Calculated properties

Al2 S5 Zr1 (space group #82) / r2SCAN+rVV10 / magnetic moment per atom 0.0 μ_B/atom
Mn3 Rh1 Si1 (space group #198) / DFT (r2SCAN) / magnetic moment per atom 0.7 μ_B/atom
Cu3Sn2O5 (space group P1) / r2SCAN+rVV10 / magnetic moment per atom 0.0 μ_B/atom
Fe2 Ge1 Si1 Y1 (space group #107) / DFT (r2SCAN) / magnetic moment per atom 1.0 μ_B/atom